isolated slab with 6 metal-atom layers built from bulk ferroelectric Pca21 Hf$_{0.5}$Zr$_{0.5}$O$_{2}$ in the (010) orientation, polarization along c, alternating Hf and Zr planes, 2 O replaced by NH per 27 Å² cell on each surface; HSE06 on r2SCAN+rVV10 geometries (remark: not checked against measurements; the bare film is only metastable); reaction energy relative to the bare film per O replaced by NH, with NH$_{3}$ consumed and H$_{2}$O released (negative if favorable): 0.823 eV
gaseous TeCl(NEtMe), name: chloro(ethylmethylamido)tellurium; G0W0@ωB97X-D3(BJ)//ωB97X-D3(BJ); binding energy of occupied level 1, counted from the highest, with levels of like energy grouped: 8.2 eV
amorphous SiO$_{2}$ surface with OSiMe3 and OH densities of 2.1 and 2.1 nm⁻², respectively, surface O atom (bonded to H and Si, and to Hf of the adsorbate; donating an H bond to O; 2.7 Å below the adsorbate-free surface's top heavy atom; one of 2 alike) beside intact adsorbed HfI4, 0.69 nm⁻² coverage; r2SCAN on r2SCAN+rVV10 geometries (remark: one small patch, and a learned potential made the glass; the surface is metastable, as it has a lower form); ground-state Bader charge of O: -1.53 e; Bader atomic charge q(O) in the core-hole final state, hole charge counted: -0.92 e; spread of the O 1s initial-state shifts across like atoms (highest minus lowest): 0.05 eV
reaction dmap* → CH3N(CH3)CH2C(CH3)O* + H* on Al/Cu-terminated η2-CuAl(001) (axes b < c < a), dmap: 1-dimethylamino-2-propoxide; rev-vdW-DF2 (remark: not checked against measurements); surface reaction energy ΔE, each adsorbate in its own cell: 0.26 eV
TiO$_{2}$ (anatase, 16 f.u.) with Lu on 1 of the Ti sites and 1 H in interstitial positions, configuration: lowest-energy found, stress: none, space group: Pm; DFT-PBEsol (remark: not checked against measurements); wavenumber of the lowest-lying optic mode at the Brillouin-zone centre (49-atom cell, no LO–TO splitting): 59 cm-1; ω$_{max}$(Γ) (optical modes, 49-atom cell, no LO-TO splitting): 3414 cm-1
low-density non-crystalline InGaZnO$_{4}$ (mass density 5.24 g/cm³), Ga atom (with a share of the trapped electrons; neighbours O at 1.85, 1.93 and 1.98 Å; nearest metal Ga at 2.55 Å; 1.46 Å from the defect) at an O vacancy (charge 0; the missing O was bonded to 2 Ga and 1 Zn; nearest metals Ga at 1.3 Å, Ga at 1.5 Å, Zn at 3.1 Å, Ga at 3.9 Å and In at 3.9 Å); HSE06 on r2SCAN geometries (remark: such values missed their lab check; a learned potential made the glass); ⁷¹Ga quadrupolar coupling constant C_Q: -27.9 MHz; η$_{Q}$: 0.65
a single Pt adatom on Ir(111) under 1.5% of biaxial compression; r2SCAN+rVV10; d$_{TS}$(ad–Ir), shortest, lowest-barrier hop: 2.49 Å; height h at the TS of the most favorable hop, above the top atom of the clean surface: 2.08 Å; net atomic charge from Bader analysis at the saddle of the easiest hop: -0.14 e; adatom spin moment magnitude (Hirshfeld) at the lowest-barrier hopping saddle point: 0.00 μ_B
Sb at the coincidence interface of Cu(111) with N-terminated TiN(111), one solute atom per 0.66 nm², matched at 4:3 surface cells, rotated by 30°, TiN strained by -2.4% and -2.4%; DFT-r2SCAN (remark: not checked against measurements; an idealized interface, with no sites tried inside the TiN); solute free-surface segregation energy, TiN fracture surface vs bulk Cu substitutional site (negative if favourable): -2.14 eV
amorphous ternary oxide containing indium and zinc in a mole ratio of 1 to 3, O atom (bonded to 1 In and 3 Zn; 3.34 Å from the defect) at an O vacancy holding one H (charge +1; as H on metal; the missing O was bonded to 4 Zn; nearest metals Zn at 1.9 Å, Zn at 2.0 Å, Zn at 2.0 Å, Zn at 3.0 Å and Zn at 3.5 Å); DFT-r2SCAN (remark: such values missed their lab check; a learned potential made the glass); ¹⁷O quadrupole coupling constant (C_Q): -1.93 MHz; η$_{Q}$: 0.87
interstitial Hf in a-SiN:H with 20 at.% H, charge state +1, averaged over the lowest-energy site in each cell; DFT-r2SCAN (remark: the glass is a bond-switching model; charge or spin leaves the guest in some cells); QTAIM charge of Hf: 2.16 e; total spin moment M$_{tot}$: 1 μ_B
hexagonal La2O3 (space group P-3m1), C on La's site, net spin 2 μB at charge +3 and 1 μB at charge +2; HISS (remark: the same atoms are lower as another defect); ΔQ in the one-dimensional configuration coordinate diagram (+3/+2): 3.70 amu^½ Å; maximum atomic displacement between charge states +3 and +2: 0.28 Å
amorphous InGaZnO_x (In/Ga/Zn molar ratio 1/4/1), O atom (bonded to 1 In and 2 Ga; 3.44 Å from the defect) at interstitial H (charge -1; as a hydroxyl; nearest metals Ga at 2.5 Å, Ga at 2.7 Å, In at 2.7 Å, In at 2.7 Å and Zn at 2.8 Å); DFT-r2SCAN (remark: such values missed their lab check; a learned potential made the glass; metals trap two of the electrons, and in HSE06 such forms are almost never as stable as charge +1; includes a lasting rearrangement of the glass); ¹⁷O quadrupole coupling constant (C_Q): 4.31 MHz; η$_{Q}$: 0.33
ZnSe (space group #216), mode I cleavage on (111), cleaved between atomic layers 2.45 Å apart, one surface Zn-terminated and the other Se-terminated; DFT-r2SCAN (remark: on a k-mesh that may miss the band edges); calculated E$_{g}$ (rigid opening δ = 0.15 Å): 1.75 eV; calculated E$_{g}$ (rigid opening δ = 0.3 Å): 1.56 eV; calculated E$_{g}$ (rigid opening δ = 0.45 Å): 1.30 eV; calculated E$_{g}$ (rigid opening δ = 0.6 Å): 1.02 eV; calculated E$_{g}$ (rigid opening δ = 0.8 Å): 0.64 eV; calculated E$_{g}$ (rigid opening δ = 1.05 Å): 0.19 eV
GeH$_{4}$ adsorbed on a bare InP(110) slab, undissociated, 0.68 molecules/nm²; rev-vdW-DF2//r2SCAN+rVV10 (remark: the same calculation in r2SCAN+rVV10 missed its lab check); electronic adsorption energy ΔE$_{ads}$, exothermic negative: -0.31 eV
bond-breaking step Si$_{2}$H$_{6}$* → SiH$_{3}$SiH$_{2}$* + H* on chlorine-precovered rhodium (211), 5.6 Cl nm⁻², A = 1.07 nm²; harmonic transition-state theory on RPBE//rev-vdW-DF2 (remark: the saddle has no imaginary mode on a rigid slab; the saddle is mainly another motion than the bond's breaking); log10 of the unblocked reaction probability per gas-surface encounter at 300 °C (no blocking by the layer): -7.9
FE Hf$_{0.5}$Zr$_{0.5}$O$_{2}$(001) (Pca2_1) between Si-terminated CoSi$_{2}$(001) plates with no voltage across them, 8 cation planes thick, ordered alloy, fluorite-type CoSi2 strained to fit the film, abrupt single-domain model, polarization counted from cubic fluorite, with 1/2 O added and 1/2 H added for each outermost cation at its top interface, polarized toward the top interface; TASK on r2SCAN+rVV10 geometries (remark: not checked against measurements; the electrode is strained by up to 5.1%; an electrode reconstructed; electrons in the film probably pin an interface's barrier); change in electron barrier height at the top interface relative to the stoichiometric interface: -1.40 eV
Sr-doped monoclinic Hf$_{0.5}$Zr$_{0.5}$O$_{2}$ (P21/c) with Sr on 3.12% of cation sites and charge-compensating vacancies on 1.56% of O sites, ε$_{xx}$ = ε$_{yy}$ = 0% referred to the polar phase's (111) plane, this phase's own lowest-energy orientation, one SQS realization, Zr$_{16}$Hf$_{15}$SrO$_{63}$; DFT-PBEsol (remark: not checked against measurements; the monoclinic phase is strongly distorted); energy above the polar Pca2_1 film: 42.6 meV per formula unit
Fe interstitial within a freestanding 1T-PtSe$_{2}$ monolayer; DFT-HSE06 (remark: not checked against measurements); binding energy of the free neutral atom to the sheet (positive if bound): 2.07 eV
interstitial H near the amorphous SiO$_{2}$/β-Ga$_{2}$O$_{3}$(-201) interface, distance to interface 2 = 5.9 Å, in a-SiO$_{2}$, CN(O) = 1 at q = +1, CN(Si) = 1 at q = -1; TASK (remark: one site in one model; a metastable level in HSE06; its depth differs with its charge; the same calculation in HSE06 missed its lab check); ε(+1/0) above the β-Ga$_{2}$O$_{3}$ valence band maximum: 4.14 eV
(OH + H)/Si(100)-(2×1) with one pair on every dimer and all pairs oriented alike along the row, band of the bend of OH bonded to Si (the higher in wavenumber of 2 such; one mode per cell) at the reacting site before the step O-H* + O-MoO2Cl* → (O)2MoO2* + HCl (earlier: MoO2Cl2 binds at O-H and loses Cl as HCl), simulation cell of 1.2 nm²; DFT-PBEsol (remark: another conformer than in r2SCAN+rVV10); harmonic vibrational wavenumber ν̃: 1009 cm-1
SnO (space group #129), litharge structure, in tension along [001], other stresses relaxed; r2SCAN+rVV10 (remark: this method missed its lab check); ideal tensile strength σ$_{ideal}$ at the first Cauchy stress maximum: 1.98 GPa; theoretical strength as a fraction of the modulus of elasticity E: 0.070
wurtzite GaN (space group #186), interstitial H paired with Li at the Ga position, charge 0, spin 1/2, about Cs symmetry, nucleus: Ga with 4 N at 1.92 to 1.94 Å, 1.94 Å from the atom with the most spin, mean of 2 alike; DD-PBE0 on HSE06 geometries (remark: the isotropic part lacks core polarization); Fermi contact term for ⁶⁹Ga: -98.7 MHz; anisotropic part (A∥ − a$_{iso}$)/2 of the ⁶⁹Ga hyperfine interaction: 1.54 MHz
bare Ta(110) surface, ordered monolayer of the alcohol C12H26O (R-OH → RO* + ½ H2, R = dodecyl), 2-molecule cell, 5.21 molecules/nm²; rev-vdW-DF2 (remark: not checked against measurements); ΔE$_{rxn}$ per molecule (vs uncoated surface + gas, negative if favourable): -3.03 eV; monolayer formation energy per unit area from the uncoated surface and the gas (negative if favourable): -15.8 eV/nm²; substrate work function before coating: 5.02 eV
hydroxylated m-HfO$_{2}$(-111), OH_t = 2.3 nm⁻² and OH_br = 2.3 nm⁻² (t = terminal, br = bridging), reaction O-H* + FeCp2 → O-Fe(C5H5)* + CpH (first ligand exchange), surface supercell of 1.31 nm²; HSE06-D3(BJ)//r2SCAN+rVV10 (remark: r2SCAN+rVV10 missed its lab check on barriers; a spin crossing wasn't calculated; its electronic state is in doubt; the path was followed in a higher electronic state); energy barrier from a local minimum to a saddle point, largest along the path: 1.90 eV; transition state energy with respect to the isolated reactants: 0.97 eV; reverse barrier (largest rise from a minimum to a saddle): 0.53 eV; energetic span δE, max(E$_{j}$ − E$_{i}$) with state j after state i, desorption included: 1.90 eV
a Ge dangling bond (backed by two Ge and one O) near the interface of SiO2 on Ge(001), 0.6 Å into the Ge from interface 1, total charge 0, reaction: Ge• + HCl → Ge-Cl + H; HISS (remark: one path at one site in one model; a route with other bond changes is lower; the released atom ends up bonded, not free; an end point may not be fully relaxed; may include a change elsewhere in the stack; more than one step, with one saddle converged; not checked against measurements); ΔE$_{TS}$ vs. DB⁰ + HCl(g): 2.13 eV
homogeneous gas reaction in which Ru(CH$_{2}$CHCHCH$_{2}$)(CO)$_{2}$ oxidatively adds CH$_{3}$OH to afford RuH(CH$_{2}$CHCHCH$_{2}$)(CH$_{3}$O)(CO)$_{2}$; ωB97X-D3(BJ); Ru partial charge in the first reactant (Hirshfeld scheme): 0.31 e; r(O-H) for the reacting bond of reactant 2: 0.96 Å; MBO of the reacting O–H bond in reactant 2: 0.98; oxygen partial charge in reactant 2 (Hirshfeld scheme): -0.26 e
amorphous Ga-Zn oxide (Ga:Zn = 2:1), Ga atom (bonded to 5 O; to 4 O without the defect; 2.91 Å from the defect) at an O vacancy (charge +2; the missing O was bonded to 2 Ga and 1 Zn; nearest metals Zn at 2.2 Å, Ga at 2.9 Å, Ga at 3.4 Å, Ga at 3.4 Å and Zn at 3.4 Å); LAK on r2SCAN geometries (remark: such values missed their lab check; a learned potential made the glass; includes a lasting rearrangement of the glass); ⁷¹Ga quadrupolar coupling constant C_Q: 24.0 MHz
aqueous conversion of [Bi(C2H3O2)(OH)(H2O)4]⁺ (pentagonal pyramidal, singlet, ligand bound by 1 carboxyl O) to [Bi(C2H3O2)(OH)(H2O)2]⁺ (square pyramidal, singlet, ligand bound by 2 carboxyl O), balanced by liquid water; ligand, in any protonation state: acetate; r2SCAN-D4/SMD//B3LYP-D4 with no outer waters (remark: not checked against measurements); standard Gibbs energy change at 25 °C: -5.6 kJ mol⁻¹
aqueous cleavage of the Zn-O bond of Zn(OH)(H2O)2-OZn(OH)(H2O)2 (a cluster model of an oxide of In, Ga, Zn or Sn, such as IGZO or ITO) by H2O2 (keeping its O-O bond), with 3 extra explicit water molecules and 1 M etchant, route where the new group first attaches to the metal; LC-ωPBE-D3(BJ)/SMD//B3LYP-D4 (remark: this method missed its lab check; includes the metal's uptake of water; the metal may hold too few waters; forms with a further bridge, which can be much lower, were left out); relative free energy of the pre-cleavage intermediate carrying a new non-aqua ligand on the metal (25 °C, sum of isolated reactants set to zero): 1.8 kJ mol⁻¹; G$_{rel}$ of the product complex (25 °C, reference: infinitely separated reactants): 16.5 kJ mol⁻¹
a-HfO$_{2}$/ML-MoS$_{2}$, O dangling bond (backed by three Hf) (charge -1; 2.0 Å into the amorphous HfO2 from the interface; nearest its centre are O at 0.0 Å, Hf at 2.2 Å and Hf at 2.2 Å) in a stack; PBEsol on HSE06+D3(BJ) geometries (remark: atoms' shifts narrowly missed their lab check; one small model of the interface); average initial-state O 1s BE shift due to the defect for 2 atoms 3.0 Å from its center: -0.23 eV; initial-state contribution to the defect-induced O 1s binding-energy shift of an atom 3.1 Å from the defect's center: -0.21 eV; defect-induced ΔE$_{B}$(O 1s) (initial state, one atom 3.2 Å from the defect center, lower of 2 distinct values there): -0.25 eV; defect-induced initial-state O 1s binding-energy shift for one atom 3.2 Å from the defect center (higher-valued of 2 site types at that distance): -0.15 eV; initial-state contribution to the defect-induced Hf 4f binding-energy shift of an atom 3.7 Å from the defect's center: -0.17 eV; average initial-state O 1s BE shift due to the defect for 2 atoms 3.8 Å from its center: -0.27 eV
(000-1)-oriented 4H-SiC in which every outermost carbon atom carries one hydrogen atom, etch step (*Si)3CH + H(g) → (*Si)2CH2 + *Si• (H• breaking the C-Si back bond, from the C side), in-plane cell area of 0.98 nm²; transition-state theory on HSE06-D3(BJ)//r2SCAN+rVV10 with a ωB97M-V cluster correction (remark: r2SCAN+rVV10 missed its lab check on barriers; a lower path may exist; on the hexagonally stacked one of this polytype's two terraces; semilocal DFT tends to lower or remove radicals' barriers); log10 of the reaction rate per free site in s⁻¹ from the gas phase at 1 Torr and 25 °C: -17.8; log10 of the reaction rate per free site in s⁻¹ from the gas phase at 1 Torr and 250 °C: -7.9; log10 of the reaction rate per free site in s⁻¹ from the gas phase at 1 Torr and 600 °C: -2.7
NH$_{2}$ adsorbed on the Mo(321) surface precovered with 12.6 × 10^14 NH/cm², A = 1.11 nm²; r2SCAN+rVV10//rev-vdW-DF2 (remark: the same calculation in rev-vdW-DF2 missed its lab check on clean surfaces); formation energy ΔE$_{f}$ with respect to gaseous NH$_{3}$ and H$_{2}$: -1.75 eV; ΔΔE_ads vs. clean surface (positive = weaker binding): 0.11 eV